{"formula": "Ge2SiN4", "sg": "P21/m", "case": "+3% biaxial strain in the (001) plane", "xc": "SevenNet-0 (machine-learned potential)", "elastic strain energy [meV per atom]": 21.13, "avg. in-plane stress (+ = tension) [GPa]": 9.136}